Calculations on HF adsorbed on low-cristobalite SiO₂(101) with a surface OCH₃ density of 4.9 nm⁻² (0.61 intact molecules per nm²) with RPA+rSE@PBEsol//r2SCAN+rVV10 (remark: not checked against measurements) yield an adsorption energy, defined as E(adsorbate/surface) − E(surface) − E(free adsorbate) of -0.54 eV.
With r2SCAN ΔSCF on r2SCAN+rVV10 geometries, we obtain for a surface Hf atom (bonded to 6 O, and to Cl of the adsorbate; 1.4 Å below the adsorbate-free surface's top heavy atom) beside reacted HCl (split into Cl (on Hf) and H (on O)) on a-HfO₂ with OH coverage of 6.7 nm⁻² (surface concentration Γ = 0.84 nm⁻²) (remark: its lab check passed, but had no case like this; one small patch, and a learned potential made the glass; other products may be lower; less sure for a transition metal in a compound) a Hf 4f7/2 core-level shift with respect to the substrate line of 1.00 eV, an initial-state part of BE(Hf 4f7/2) − BE(substrate Hf 4f7/2) of 0.73 eV and a Hf 4f7/2 final-state shift vs. the substrate line of 0.27 eV.